{"compound": "wurtzite gallium nitride", "system": "As dopant on a N site complexed with a B dopant on a Ga site (As_N–B_Ga), charge +2", "method": "r2SCAN", "Bader charge on a single Ga atom at 3.9 Å from the defect centre [e]": 1.53}
{"compound": "interstitial Ga atom in densified a-SiO2", "system": "charge +1, mean over cells", "method": "r2SCAN", "remark": "the glass is a bond-switching model", "QTAIM charge of Ga at the transition state of migration [e]": 0.84, "total spin magnetic moment at the top of the migration barrier [μB]": 0.0, "minimum Ga–neighbour separation at the saddle point of the migration path [Å]": 2.20, "elastic strain energy of the glass network at the migration transition state [eV]": 0.86}
{"compound": "zinc-blende GaAs", "space_group": "F-43m", "system": "N on As's site next to Te on As's site, charge +1, atom: Ga with 1 N at 2.03 Å, 2 As at 2.48 Å and 1 Te at 2.74 Å, 2.0 Å from the defect", "method": "r2SCAN", "ground-state q_Bader(Ga) [e]": 0.87, "shift in the QTAIM atomic charge of Ga from its value in the defect-free crystal [e]": 0.20}
{"compound": "CuAu-type As2GaIn", "system": "Be dopant on a Ga site complexed with a Si dopant on an In site (Be_Ga–Si_In), In and Ga in alternate (001) planes (the real alloy is mostly random), charge 0", "method": "r2SCAN", "Bader charge on a single Ga atom at 6.2 Å from the defect centre [e]": 0.68}
{"compound": "cubic niobium monocarbide", "space_group": "No. 225", "system": "Ga diffusion via vacancies, on C's site, paired with a vacancy of C", "method": "r2SCAN", "Q_B(Ga, TS) from Bader charge analysis [e]": -0.16, "m_Ga at the TS [μB]": 0, "defect relaxation volume in the saddle-point configuration [Å3]": 16.1, "shortest Ga–C separation in the transition-state geometry [Å]": 2.11, "shortest Ga–Nb separation in the transition-state geometry [Å]": 2.28}
{"compound": "trigonal diniobium nitride", "space_group": "No. 162", "system": "Ga_i migration", "method": "r2SCAN", "Q_B(Ga, TS) from Bader charge analysis [e]": -0.64, "m_Ga at the TS [μB]": 0, "defect relaxation volume in the saddle-point configuration [Å3]": 15.7, "shortest Ga–Nb separation in the transition-state geometry [Å]": 2.25, "shortest Ga–N separation in the transition-state geometry [Å]": 2.75}
{"compound": "amorphous InGaZnO4 with 6.9 OH per nm²", "system": "surface Ga atom (bonded to 3 O, and to O of the adsorbate; 1.5 Å below the adsorbate-free surface's top heavy atom) beside the adsorbed product of the step O-Ta(NtBu)(NEt2)2* + H2O → O-Ta(NtBu)(NEt2)(OH)* + HNEt2 (earlier: Ta(NtBu)(NEt2)3 binds at O-H and loses NEt2 as HNEt2), coverage 0.86 per nm²", "method": "r2SCAN on r2SCAN+rVV10 geometries", "remark": "one small patch, and a learned potential made the glass; the surface is metastable, as it has a lower form; the product may have lower forms", "ground-state partial charge on Ga from Bader analysis [e]": 1.90, "final-state partial charge on Ga from Bader analysis, including the charge of the core hole [e]": 2.29}
{"compound": "RhSi", "space_group": "Pnma", "system": "Ga on Si's site", "method": "r2SCAN", "Ga Bader charge [e]": 0.57, "magnetic moment on the Ga atom [μB]": 0, "relaxation volume [Å3]": 2.2, "d_min(Ga-Rh) [Å]": 2.46, "d_min(Ga-Si) [Å]": 2.67}